Compound & Symmetry & Case & Method & Remark & Result \\
\hline
BaAgAl$_2$ & R-3m & - & HSE06 hybrid DFT & without LO-TO splitting & top optical phonon 275 cm-1 \\
1T-vanadium(IV) telluride & - & ε$_{biax}$ = +3% in the (0001) plane & r2SCAN+rVV10 & - & density of states within about 0.2 eV of the Fermi level 0.869 states/eV per atom; mean Fermi velocity 2.379 10⁵ m/s; spin polarisation near the Fermi level 73.57 %; largest spin moment on one atom 1.686 μB; energy relative to the unstrained cell 10.81 meV/atom; mean in-plane stress, positive in tension 2.094 GPa \\
SnY$_4$S$_7$ & P-3m1 & pressure: 1 GPa & B3PW91 & - & computed band gap 2.50 eV \\
SrAlB$_2$O$_6$ & R-3 & pressure: 2 GPa & DFT-LDA & - & volume 10.1 Å³/atom \\